Calculations on monoclinic rubidium mercury fluoride (Rb$_4$HgF$_7$) (C2/m) with HSE06 hybrid DFT yield a theoretical E$_g$^dir of 1.76 eV and a theoretical E$_g$^SOC of 1.76 eV.

Calculations on rhombohedral cesium copper iridium fluoride (Cs$_2$Cu$_3$IrF$_{12}$) (R-3m) with r²SCAN+U yield a theoretical E$_g$^dir of 0.57 eV.

With HSE06 hybrid DFT, we obtain for orthorhombic cesium mercury scandium selenide (CsHgScSe$_3$) (Cmcm) a theoretical E$_g$^dir of 2.28 eV, a theoretical E$_g$^SOC of 2.19 eV and a theoretical lowest direct bandgap including spin-orbit interaction of 2.19 eV.

Calculations on rhombohedral strontium calcium tin sulfide (Sr$_3$Ca$_3$SnS$_8$) (R-3m) with HSE06 hybrid DFT yield a theoretical E$_g$^dir of 2.09 eV, a theoretical E$_g$^SOC of 2.05 eV and a theoretical lowest direct bandgap including spin-orbit interaction of 2.05 eV.

With HSE06 hybrid DFT, we obtain for monoclinic potassium calcium niobium oxide (K$_3$Ca$_2$NbO$_6$) (C2/m) a theoretical E$_g$^dir of 5.27 eV and a theoretical E$_g$^SOC of 5.23 eV.

Calculations on rhombohedral cesium beryllium gallium fluoride (CsBe$_2$GaF$_8$) (R-3m) with HSE06 hybrid DFT yield a theoretical E$_g$^dir of 8.51 eV and a theoretical E$_g$^SOC of 8.33 eV.

Calculations on RaHI (P4/nmm) with HSE06 hybrid DFT yield a theoretical E$_g$^dir of 3.83 eV, a theoretical E$_g$^SOC of 3.68 eV and a theoretical lowest direct bandgap including spin-orbit interaction of 3.68 eV.

With HSE06 hybrid DFT, we obtain for BaBiMgF7 (P21/c) a theoretical E$_g$^dir of 6.94 eV, a theoretical E$_g$^SOC of 5.91 eV and a theoretical lowest direct bandgap including spin-orbit interaction of 5.92 eV.

With HSE06 hybrid DFT, we obtain for Rb3BAs2 (C2/c) a theoretical E$_g$^dir of 2.39 eV and a theoretical E$_g$^SOC of 2.06 eV.

With HSE06 hybrid DFT, we obtain for triclinic barium niobium oxide (Ba$_6$Nb$_2$O$_{11}$) (P1) a theoretical E$_g$^dir of 4.94 eV and a theoretical E$_g$^SOC of 4.91 eV.

Calculations on tetragonal Cu$_2$O$_2$SSeY$_2$ (P4mm) with HSE06 hybrid DFT yield a theoretical E$_g$^dir of 2.55 eV and a theoretical E$_g$^SOC of 2.52 eV.

With r²SCAN+U, we obtain for Ce4O3Cl4 (Pmm2) a theoretical E$_g$^dir of 0.64 eV.